Simulation summary

KF3 (space group R-3m); HSE06 hybrid DFT; formation energy: -1.31 eV per atom
MgOSc₃ (space group Pm3̄m); r2SCAN meta-GGA; formation energy: -1.32 eV per atom
NaInSnTe4 (space group I-4); r2SCAN meta-GGA; formation energy: -0.50 eV per atom
PdV₂ (space group P4/nmm); r2SCAN meta-GGA; formation energy: -0.20 eV per atom
A15 IrTi₃; r2SCAN meta-GGA; formation energy: -0.62 eV per atom
BBrHf (space group P3̄m1); r2SCAN+rVV10; formation energy: -1.18 eV per atom
Cu₂O₄Sr (space group Cmmm); r2SCAN meta-GGA; formation energy: -1.45 eV per atom
As₉Ir₄LaSn₃ (space group R3); r2SCAN+rVV10; formation energy: -0.61 eV per atom